Compound & Case & Theory & Remark & Log10 of the net rate per site in s⁻¹, ignoring competing reactions (150 °C) & Log10 of the net rate per site in s⁻¹, ignoring competing reactions (250 °C) & Log10 of the net rate per site in s⁻¹, ignoring competing reactions (350 °C) & Log10 of the net rate per site in s⁻¹, ignoring competing reactions (450 °C) \\
\hline
a-Si$_{3}$N$_{4}$ surface bearing 4.3 NH$_{2}$ groups and 4.3 NH groups per nm² & reaction NH2* + CF3COOH → O2CCF3* + NH3, lateral cell area 1.16 nm², under 10 Pa of gas & transition-state theory on rev-vdW-DF2//r2SCAN+rVV10 & this method missed its lab check on sticking probabilities; its edge-sharing tetrahedra may be unusually reactive; one patch of a glass that a learned potential made; the slab has a lower form & 1.6 & 1.2 & 0.9 & 0.7 \\
amorphous SiO2 with 4.1 OH per nm² & reaction O-H* + ZrCl4 → O-ZrCl3* + HCl, 1.45 nm² cell, gas at 10 Pa & transition-state theory on HSE06-D3(BJ)//r2SCAN+rVV10 & r2SCAN+rVV10 missed its lab check on sticking probabilities; one patch of a glass that a learned potential made; the slab has a lower form & 4.2 & 4.2 & 4.1 & 3.9 \\